First-principles data

With DFT (LDA), we obtain for rhombohedral Lu6MoO12 (remark: doubtful) a reciprocal of the direction-averaged inverse hole effective mass of 2.006 m₀.
Calculations on Sr4PdCu3 (Pmm2) with MACE-MPA-0 (machine-learned potential) yield a lowest optical phonon frequency at Γ (imaginary shown as negative) of 46.24 1/cm.